{"compound": "Sr4NF5", "space_group": "Immm, #71", "method": "r2SCAN meta-GGA", "remark": "without LO-TO splitting", "highest zone-center phonon [cm-1]": 436}
{"compound": "Zn5SeS4", "space_group": "P3m1, #156", "method": "r2SCAN meta-GGA", "calculated band gap [eV]": 2.17}
{"compound": "HfZr2Ni4Sb4", "space_group": "I-42m, #121", "method": "r2SCAN meta-GGA", "largest longitudinal e [C/m²]": 0.01, "largest longitudinal d [pC/N]": 0.1, "largest shear d [pC/N]": 0.4, "size of hydrostatic d [pC/N]": 0.0, "largest longitudinal g [mV m/N]": 0.4, "largest thickness coupling k2 [%]": 0.0}
{"compound": "Cu2MgO4", "space_group": "I41/amd", "method": "r2SCAN meta-GGA", "remark": "without LO-TO splitting", "highest zone-center phonon [cm-1]": 708}